| crystal | space group | system | theory | remark | result |
|---|---|---|---|---|---|
| Cu₂GePd₆ | C2/m, No. 12 | point defect Ga_Ge, 1/4 substitution | PET-OMat-S (machine-learned potential) | - | ΔE_sub -0.4 eV |
| Ru2GaP | P4/mmm | neutral Ga vacancy, 32-atom cell, from the pure elements | hybrid DFT (HSE06) | doubtful: it includes the strain energy of another functional's geometry | energy of formation 1.8 eV |
| Ta2CoAl3 | R-3m | Hf substituting for Ta, 1 in 8 | hybrid DFT (HSE06) | - | ΔE_sub 0.0 eV |
| CrAl3 | - | (0001) film, about 9 Å thick, with In for the outermost Al | HSE12s | doubtful | workfunction 3.8 eV |
| ZrHf2Se | Cmcm | - | DFT (r2SCAN) | - | bulk modulus B_0 125 GPa |
| Al₃Ti₄ | Cmmm, No. 65 | point defect V_Ti⁰ (15-fold site), 28-atom supercell, Al-rich conditions | WC | doubtful: it includes the strain energy of another functional's geometry | energy of formation 3.0 eV |
| CoCuIrRh(11-20) slab | P3m1, No. 156 | slab thickness = 5.3 Å | PET-OMat-S (machine-learned potential) | - | surface formation energy 2.4 J/m² |
| Cu₃Pt(11-20) slab | R-3m, No. 166 | slab thickness = 6.6 Å | r²SCAN+D3(BJ)-ATM | - | workfunction 4.6 eV |
| CaSc₄Zn₅ | P4/mmm, No. 123 | - | PET-OMAD-S (machine-learned potential) | - | E_f -0.4 eV/atom |
| Ta5Co | C2/m | (100) surface, 4.8 Å film | DFT (PBEsol) | - | net spin moment 0.2 μ_B/atom |
| Nb₃S₄ | P6₃/m, No. 176 | point defect Zr_Nb, 1/12 substitution | SG4 | - | D(E) averaged from about 0.4 eV below to about 0.4 eV above E_F 0.382 states/eV per atom |
| MgSiSr(100) slab | Pnma, No. 62 | slab thickness = 15.5 Å | HSE12s | - | valence band maximum below the vacuum level 4.4 eV |
| Sc4SiPS2 | I-4m2 | - | MACE-MPA-0 (machine-learned potential) | - | C44 45.07 GPa; VRH Poisson's ratio 0.210; speed of sound (longitudinal, polycrystalline) 7.123 km s⁻¹; shear sound speed (polycrystalline) 4.315 km s⁻¹; Debye temperature derived from elastic moduli 535.8 K |
| Si₄TiZr(010) slab | P-1, No. 2 | slab thickness = 15.1 Å | DFT (r2SCAN) | - | average distance from each atom to its closest neighbor 2.485 Å; vertical distance between the film's topmost and bottommost nuclei 14.19 Å; shortest interatomic distance 2.334 Å |
| S₂SnSr | Cm, No. 8 | - | hybrid DFT (HSE06) | - | atomic volume 27 Å^3/atom |
| MnPRh(001) slab | Pnma, No. 62 | slab thickness = 10.5 Å | DFT (PBEsol) | - | net spin moment 1.1 μ_B/atom |
| CeOsSi₃(100) slab | I4mm, No. 107 | slab thickness = 10.4 Å | mBEEF | - | workfunction 4.3 eV |
| FePdRh(100) slab | P4/nmm, No. 129 | slab thickness = 6.7 Å | DFT (PBEsol) | - | surface formation energy 2.4 J/m² |
| GeKTe₃(001) slab | P-1, No. 2 | slab thickness = 13.0 Å | N12 | - | valence band maximum below the vacuum level 3.5 eV |
| InGaAl2S6 | R3 | - | WC | doubtful: it includes the strain energy of another functional's geometry | E_mix (ref. InAlS₃ and GaAlS₃, both R3c) 4.354 meV/atom |
| C₅Ti₄Zr₂ | R-3m, No. 166 | point defect Ti_Zr⁰, 33-site supercell, all Δμ = 0 relative to the elemental phases | hybrid DFT (HSE06) | doubtful: it includes the strain energy of another functional's geometry | energy of formation 0.9 eV |
| tetragonal WO3 | P4/ncc | Co substituting for W, 1 in 8 | DFT (r2SCAN) | - | cell spin magnetic moment 3 μ_B; maximum spin magnetic moment on a single atom 0.972 μ_B |
| GeO₅Y₂ | C2/c, No. 15 | point defect Zn_Ge, 1/4 substitution | DFT (PBEsol) | - | cell spin magnetic moment 2 μ_B; maximum spin magnetic moment on a single atom 0.395 μ_B |
| MoTa₄W₃ | Pmmm, No. 47 | point defect Hf_Ta (next to 4 Mo and 4 W), 1/16 substitution | OFR2 | doubtful: it includes the strain energy of another functional's geometry | ΔE_sub 0.6 eV |